Calculated properties

r²SCAN+rVV10 predicts that SnCl2 in Fm-3m has a ΔH_f of -1.13 eV atom⁻¹. In the lab, SnCl2 (Pnma) shows a formation enthalpy of -328 kJ/mol, or -1.13 eV/atom (298 K).

RPA@r²SCAN predicts that Ti2SiN in R-3m has a ΔH_f of -1.08 eV atom⁻¹.

r²SCAN+rVV10 gives ordered CoGe0.4Si0.6 in P2/m (remark: doubtful: it includes the strain energy of another functional's geometry) a ΔH_f of -0.18 eV atom⁻¹.

r2SCAN predicts that Ca4RhSn3 in Pmm2 has a ΔH_f of -0.65 eV atom⁻¹.